DFT results

According to PBEsol on r2SCAN geometries, K on Al's site in TiAl3 [I4/mmm] (the lowest of the inequivalent sites) (remark: not checked against measurements) has a solution energy of K relative to bulk K and bulk Al of 4.66 eV. According to r2SCAN on r2SCAN+rVV10 geometries, one CO2 molecule in glassy GeSe₂ (at one cell's lowest site, centred 1.73 Å from the nearest atom of the undisturbed glass, closest contact O to Se 3.04 Å) (remark: not checked against measurements; a learned potential made the glass; counted from a lower form of the glass) has a binding energy of the dissolved species in the host (free gas as zero, negative if bound) of -0.15 eV. According to optB86b-vdW on r2SCAN geometries, the point defect Ca(Ta) in ditantalum carbide [P-3m1, No. 164] (remark: not checked against measurements) has a solution energy of Ca relative to bulk Ca and bulk Ta of 3.31 eV. According to PBEsol on r2SCAN geometries, Zr on Si's site in Ni3Si [Pm-3m] (remark: not checked against measurements) has a solution energy of Zr relative to bulk Zr and bulk Si of 0.98 eV. According to r2SCAN+rVV10 on r2SCAN geometries, a single Sc impurity atom in amorphous BN with sp² bonding (charge +2, Fermi level at mid-gap, mean over cells' lowest sites) (remark: not checked against measurements; the glass is a bond-switching model; charge or spin leaves the guest in some cells; the guest binds to a flaw of the glass in some cells; the glass settled further in some cells) has an E_sol vs. bulk Sc of -2.07 eV and a solution energy relative to a free Sc atom of -6.27 eV. According to r²SCAN, Br trapped at a vacancy of Al in Ni2Al3 [P-3m1] (the lowest of the inequivalent Al sites, Br next to 5 Ni and 3 Al, including the vacancy's formation, Br taken from HBr with release of H2, removed Al referred to the pure element) (remark: not checked against measurements) has a solution energy E_sol excluding zero-point energy of 3.78 eV and a solution energy E_sol including zero-point energy of 3.77 eV. At the PBEsol on r2SCAN geometries level, K on Rh's site in RhSi [Pnma] (rich limits set by the pure elements or spontaneous vacancies, ignoring other compounds) (remark: not checked against measurements) shows a heat of solution of bulk potassium at the Rh-rich limit of 6.10 eV and a heat of solution of bulk potassium at the Si-rich limit of 4.33 eV. At the rev-vdW-DF2 on r2SCAN+rVV10 geometries level, one N2 molecule in glassy CaMgSi₂O₆ (at one cell's lowest site, centred 1.94 Å from the nearest atom of the undisturbed glass, closest contact N to Mg 2.33 Å) (remark: not checked against measurements; a learned potential made the glass; bonds of the glass change) shows a binding energy of the dissolved species in the host (free gas as zero, negative if bound) of 0.68 eV. At the PBEsol on r2SCAN geometries level, an W atom inserted into amorphous Al₃O₃N (charge +1, Fermi level at mid-gap, mean over cells' lowest sites) (remark: not checked against measurements; a learned potential made the glass) shows an E_sol vs. bulk W of 4.73 eV and a solution energy relative to a free W atom of -4.42 eV. According to r²SCAN, the point defect Cr(Zr) in zirconium [P6₃/mmc, No. 194] (remark: not checked against measurements) has a Cr defect formation energy (reference: elemental bulk Cr) of 0.80 eV. According to PBEsol on rescaled r2SCAN geometries, S trapped at a vacancy of W in tungsten silicide [I4/mmm, No. 139] (S next to 5 Si, including the vacancy's formation, S taken from S2 gas, removed W referred to the pure element) (remark: not checked against measurements; vacancy energies converge slowly with the cell's size in this crystal) has a solution energy E_sol excluding zero-point energy of 3.96 eV and a dissolution energy with r2SCAN zero-point correction of 3.99 eV. According to optB86b-vdW on r2SCAN geometries, the point defect Mn(Si) in titanium monosilicide [Pnma, No. 62] (rich limits set by the pure elements or spontaneous vacancies, ignoring other compounds) (remark: not checked against measurements) has a heat of solution of bulk manganese at the Ti-rich limit of 0.37 eV and a heat of solution of bulk manganese at the Si-rich limit of 1.91 eV. At the optB86b-vdW on r2SCAN geometries level, interstitial Sb in Mo2N [I41/amd] (remark: not checked against measurements; the host's order may not be its lowest; the perfect host can distort, which makes this less sure) shows a Sb defect formation energy (reference: elemental bulk Sb) of 7.07 eV. At the RPBE on rescaled r2SCAN geometries level, F trapped at a vacancy of Ta in Ta₅N₆ [P6₃/mcm, No. 193] (the lowest of the inequivalent Ta sites, F next to 2 Ta and 4 N, including the vacancy's formation, F taken from HF with release of H2, removed Ta referred to the pure element) (remark: not checked against measurements; the real crystal is probably full of vacancies, unlike this ideal one; a site further from the vacancy may bind it more) shows a solution energy E_sol excluding zero-point energy of 2.63 eV and a dissolution energy with r2SCAN zero-point correction of 2.61 eV. At the RPBE on r2SCAN geometries level, Ni on Al's site in NbAl3 [I4/mmm] (the lowest of the inequivalent sites) (remark: not checked against measurements) shows a solution energy of Ni relative to bulk Ni and bulk Al of 0.31 eV. According to PBEsol on r2SCAN geometries, an extra Ni atom in amorphous Ta2O5 (charge 0, mean over cells' lowest sites) (remark: not checked against measurements; a learned potential made the glass) has an E_sol vs. bulk Ni of 1.46 eV and a solution energy relative to a free Ni atom of -4.00 eV. According to optB86b-vdW on r2SCAN geometries, the point defect Pd(Nb) in niobium diboride [P6/mmm, No. 191] (remark: not checked against measurements) has a solution energy of Pd relative to bulk Pd and bulk Nb of 2.92 eV. At the r²SCAN level, an Hf atom inserted into amorphous TaC (relaxed from the largest voids, mean over sites) (remark: not checked against measurements; a learned potential made the glass; the glass settled further at some sites) shows an E_sol vs. bulk Hf of -1.89 eV. According to PBEsol on r2SCAN geometries, an Ti atom inserted into amorphous HfO₂ (charge +3, Fermi level at mid-gap, mean over cells' lowest sites) (remark: not checked against measurements; a learned potential made the glass; the glass settled further in some cells; this method may prefer other sites) has an E_sol vs. bulk Ti of -2.48 eV and a solution energy relative to a free Ti atom of -8.30 eV. At the HSE06 on r2SCAN geometries level, an Ru atom inserted into amorphous GeO₂ (charge +1, Fermi level at mid-gap, mean over cells' lowest sites) (remark: not checked against measurements; a learned potential made the glass) shows a solution energy relative to a free Ru atom of -3.75 eV. At the optB86b-vdW on r2SCAN geometries level, the point defect Ir(C) in titanium(IV) carbide [Fm-3m, No. 225] (rich limits set by the pure elements or spontaneous vacancies, ignoring other compounds) (remark: not checked against measurements) shows a heat of solution of bulk iridium at the Ti-rich limit of 4.94 eV and a heat of solution of bulk iridium at the C-rich limit of 5.80 eV. According to r²SCAN, the point defect Zr(Ru) in Al₃Ru₂ [I4/mmm, No. 139] (remark: not checked against measurements) has a solution energy of Zr relative to bulk Zr and bulk Ru of 1.61 eV. According to PBEsol on r2SCAN geometries, K on Mo's site in MoN [Pnma] (rich limits set by the pure elements or spontaneous vacancies, ignoring other compounds) (remark: not checked against measurements; the perfect host can distort, which makes this less sure) has a heat of solution of bulk potassium at the Mo-rich limit of 4.24 eV and a heat of solution of bulk potassium at the N-rich limit of 3.17 eV. At the r²SCAN level, the point defect Si(N) in Nb₄N₃ [I4/mmm, No. 139] (the lowest of the inequivalent sites) (remark: not checked against measurements) shows a dissolution energy of Si with bulk Si and N₂ as reference states of 5.44 eV.